Computed values

* ZnTe (F-43m): r2SCAN+rVV10 and r2SCAN elastic stiffness C11 73.7 GPa, elastic stiffness C12 41.6 GPa, elastic stiffness C44 34.0 GPa [lab value: C11 71.3 GPa (cubic), C12 40.7 GPa (cubic), C44 31.3 GPa (298 K)]
* Cr2NiCuO8 (C2/m): r2SCAN+U and HSE06 (remark: has imaginary modes) electronic dielectric constant 4.63, refractive index n 2.15, birefringence 0.188, below-gap reflectance 0.133, electronic part of the polarisability (αel) 18.3 Å³ per formula unit, highest LO frequency of the IR-active modes 1027 1/cm
* SrB2O4 (P21/c), at 300 K: DFT (r2SCAN) frequency below which phonons contribute 50% of κL 83 1/cm, frequency below which phonons contribute 90% of κL 415 1/cm
* NdLiGeO4 (Pbcn): DFT (r2SCAN) root-mean-square displacement of Li along one axis at 298 K 0.109 Å, root-mean-square displacement of Nd along one axis at 298 K 0.065 Å, root-mean-square displacement of Ge along one axis at 298 K 0.062 Å, root-mean-square displacement of O along one axis at 298 K 0.082 Å
* SnZrCa2O6 (R3): DFT (r2SCAN) (remark: signs depend on the cell's orientation) piezoelectric modulus d11 0.2 pC/N, piezoelectric modulus d14 0.9 pC/N, piezoelectric modulus d15 6.7 pC/N, piezoelectric modulus d22 0.5 pC/N, piezoelectric modulus d31 -3.5 pC/N, piezoelectric modulus d33 13.4 pC/N
* orthorhombic TiSm2O5: DFT (r2SCAN) root-mean-square displacement of Sm along one axis at 298 K 0.065 Å, root-mean-square displacement of Ti along one axis at 298 K 0.062 Å, root-mean-square displacement of O along one axis at 298 K 0.080 Å
* Al2MgSe4 (I-4), n-type conduction: r2SCAN+SOC thermopower at 600 K for a doping level of 1e+18 cm⁻³ -532 μV/K, thermopower at 600 K for a doping level of 1e+19 cm⁻³ -338 μV/K, thermopower at 600 K for a doping level of 1e+20 cm⁻³ -173 μV/K, thermopower at 600 K for a doping level of 1e+21 cm⁻³ -63 μV/K
* Bi2HoO4Cl (P4/mmm), n-type conduction: r2SCAN+SOC maximum power factor per unit relaxation time (PF/τ) at room temperature 2.4 ×10¹⁰ W/(m K² s), maximum power factor per unit relaxation time (PF/τ) at 600 K 6.6 ×10¹⁰ W/(m K² s), maximum power factor per unit relaxation time (PF/τ) at 900 K 12 ×10¹⁰ W/(m K² s)